GGA-PBEsol predicts that Ag$_2$EuSi$_2$ in I4/mmm, tetragonal has a lowest optical phonon frequency at Γ (imaginary shown as negative) of 102.0 cm⁻¹.

HSE predicts that Ag$_2$CuSn in P4/mmm, tetragonal has a lowest optical phonon frequency at Γ (imaginary shown as negative) of 62.27 cm⁻¹.

GGA-PBEsol predicts that F$_6$FeLi in R-3, rhombohedral (+3.6% shear strain between [0001] and [11-20]) has a lowest optical phonon frequency at Γ (imaginary shown as negative) of 79.27 cm⁻¹.

GGA-PBEsol gives BiBr$_3$Cl$_3$Li$_2$Rb in P1, triclinic (-1% biaxial strain in the (100) plane) a lowest optical phonon frequency at Γ (imaginary shown as negative) of 37.92 cm⁻¹, a one-third of the trace of the high-frequency dielectric tensor of 3.199 and a mean long-wavelength refractive index of 1.789.

GGA-PBEsol gives Pb$_5$Se$_6$Zn in C2/m, monoclinic a lowest optical phonon frequency at Γ (imaginary shown as negative) of -60.33 cm⁻¹.

GGA-PBEsol gives In$_2$Ir$_3$Zr$_2$ in R-3m, rhombohedral a lowest optical phonon frequency at Γ (imaginary shown as negative) of 71.88 cm⁻¹.

HSE gives Ag$_2$SrTe$_2$ in P-3m1, trigonal a lowest optical phonon frequency at Γ (imaginary shown as negative) of 36.98 cm⁻¹.

r²SCAN predicts that Ba$_3$Bi$_2$O$_5$Se in P4/mmm, tetragonal (on the lattice of Ba3In2O5Se) has a lowest optical phonon frequency at Γ (imaginary shown as negative) of 35.38 cm⁻¹.

BEEF-vdW predicts that NiAs-type CuSn has a lowest optical phonon frequency at Γ (imaginary shown as negative) of 96.75 cm⁻¹.

GGA-PBEsol predicts that Cu$_3$Sn in P6$_3$/mmc, hexagonal (+0.75% shear strain between [1-100] and [11-20]) has a lowest optical phonon frequency at Γ (imaginary shown as negative) of 85.04 cm⁻¹.

HSE predicts that As$_2$BaNa$_4$ in R-3m, rhombohedral has a lowest optical phonon frequency at Γ (imaginary shown as negative) of 61.91 cm⁻¹.

SOGGA gives sulfur dioxide (SO$_2$) in Fdd2, orthorhombic a lowest optical phonon frequency at Γ (imaginary shown as negative) of 50.15 cm⁻¹.

Stillinger-Weber (force field) gives Cd$_2$Hg$_2$S$_2$SeTe in Pm, monoclinic a lowest optical phonon frequency at Γ (imaginary shown as negative) of 51.48 cm⁻¹.

HSE gives chalcopyrite silver gallium sulfide in I-42d, tetragonal (-1.5% uniaxial strain along [001]) a lowest optical phonon frequency at Γ (imaginary shown as negative) of 39.66 cm⁻¹.

GGA-PBEsol predicts that zirconium monotelluride (ZrTe) in I4$_1$md, tetragonal has a lowest optical phonon frequency at Γ (imaginary shown as negative) of 108.4 cm⁻¹.

GGA-PBEsol predicts that CFKO$_3$Sr in P-6m2, hexagonal (-3% biaxial strain in the (0001) plane) has a lowest optical phonon frequency at Γ (imaginary shown as negative) of 55.56 cm⁻¹.